HgMn3O6 in P2/m by r2SCAN+U → heat of formation -1.7 eV atom⁻¹
RbCaBiF6 in P-6, No. 174 by r²SCAN → heat of formation -3.2 eV atom⁻¹
La2Rh9Ga6 in P6/mmm, No. 191 by r²SCAN → heat of formation -0.6 eV atom⁻¹
KNaO in I-4, No. 82 by r2SCANh → heat of formation -1.2 eV atom⁻¹